Computed values

Crystal & Space group & Functional & Computed absorption onset relative to the band gap [eV] & Lowest photon energy with direct absorption coefficient α$_{dir}$ ≥ 10 μm⁻¹ [eV] & α$_{direct}$ at λ = 589 nm [per μm] & η$_{max}$ of an ideal 0.5 μm thick solar cell (direct transitions only) [%] \\
\hline
ZnMn$_3$Cr$_8$S$_{16}$ & R3m & r2SCAN shifted to the HSE06 gap & 0.27 & 2.64 & 0.00 & 13.5 \\